Simulation summary

r²SCAN run on CdSbS2Cl [#12] finished: transverse sound velocity vt of the polycrystalline aggregate = 2.060 km s⁻¹, Debye temperature from elastic wave velocities = 235.3 K
GGA-PBEsol run on Ta2Ag [#69] finished: transverse sound velocity vt of the polycrystalline aggregate = 1.987 km s⁻¹, Debye temperature from elastic wave velocities = 257.4 K